With r2SCAN+rVV10, we obtain for tetragonal AtTe2Tl5 (space group No. 140) a theoretical VBM–CBM gap of 0.5 eV.
Calculations on tetragonal NNiSbSr2 (space group No. 123) with r2SCAN yield a theoretical VBM–CBM gap of 0.0 eV.
With HSE06, we obtain for C14H10CdN2O5 (space group P2/c) a theoretical VBM–CBM gap of 2.9 eV.
Calculations on MnSc2O4 (space group Fd-3m) with HSE06 yield a theoretical VBM–CBM gap of 4.6 eV.
With HSE06, we obtain for monoclinic Cl2I2In2Pb (space group No. 12) a theoretical VBM–CBM gap of 1.9 eV.
Calculations on rhombohedral Fe3O24P6Ti (space group No. 146) with HSE06 yield a theoretical VBM–CBM gap of 0.6 eV.
Calculations on trigonal CaSi2SrZn2 (space group No. 164) with HSE06 yield a theoretical VBM–CBM gap of 0.0 eV.
Calculations on rhombohedral Au4Ga2SnSr (space group No. 166) with r2SCAN yield a theoretical VBM–CBM gap of 0.0 eV.
With r2SCAN, we obtain for orthorhombic AlIrLa (space group No. 62) a theoretical VBM–CBM gap of 0.0 eV.
Calculations on RbMgAsCl6 (space group P312) with r2SCAN+rVV10 yield a theoretical VBM–CBM gap of 3.9 eV.
With r2SCAN, we obtain for CaY2ScSe4 (space group P2/m) a theoretical VBM–CBM gap of 0.0 eV.
With HSE06, we obtain for K2Mo2O7 (space group P-1) a theoretical VBM–CBM gap of 4.9 eV.
Calculations on tetragonal AlCu2GaPd2Zr2 (space group No. 115) with r2SCAN yield a theoretical VBM–CBM gap of 0.0 eV.
With HSE06, we obtain for Tl3Bi(PO4)2 (space group P-3m1) a theoretical VBM–CBM gap of 4.6 eV.
Calculations on trigonal Cl6CoNaY (space group No. 163) with r2SCAN+U+rVV10 yield a theoretical VBM–CBM gap of 3.5 eV.
Calculations on BaBi2Ga2O7 (space group C2) with HSE06 yield a theoretical VBM–CBM gap of 4.2 eV.
Calculations on CuNbSe2 (space group P21/m) with HSE06 yield a theoretical VBM–CBM gap of 0.0 eV.
With HSE06, we obtain for tetragonal CuF6Sr2 (space group No. 139) a theoretical VBM–CBM gap of 3.7 eV.
With r2SCAN, we obtain for orthorhombic Np2S3 (space group No. 62) a theoretical VBM–CBM gap of 0.0 eV.
Calculations on hexagonal Au3Ga6Sr2 (space group No. 189) with r2SCAN yield a theoretical VBM–CBM gap of 0.0 eV.
With HSE06, we obtain for rhombohedral I2RbTl (space group No. 166) a theoretical VBM–CBM gap of 3.8 eV.
With HSE06, we obtain for monoclinic MgNiO7P2 (space group No. 14) a theoretical VBM–CBM gap of 5.8 eV.
Calculations on monoclinic CdCl4CsNa (space group No. 11) with HSE06 yield a theoretical VBM–CBM gap of 5.3 eV.
With HSE06, we obtain for trigonal NaDy(SO4)2·H2O (space group No. 152) (remark: 4f levels left out) a theoretical VBM–CBM gap of 7.9 eV.